Compound	Space group	Theory	Surface energy [J/m2]
(121)-oriented Al$_{5}$Sb$_{3}$Te$_{3}$ surface	Pmm2, #25	r2SCAN meta-GGA	0.6